Simulation summary

When an H atom (neighbours In at 1.84 Å (which has 4 O), In at 1.87 Å (4 O); nearest O at 2.40 and 2.58 Å) at interstitial H (charge -1; as H on metal; nearest metals In at 1.8 Å, In at 1.9 Å, Zn at 2.8 Å, Zn at 3.0 Å and Zn at 3.3 Å) in low-density amorphous InGaZnO₄ (5.24 g/cm³) is calculated with LAK on r2SCAN geometries (remark: such values missed their lab check, which had only other elements; a learned potential made the glass; usually not the lowest form at this charge; includes a lasting rearrangement of the glass), the C_Q(²H) is 0.059 MHz and the electric field gradient asymmetry parameter is 0.44.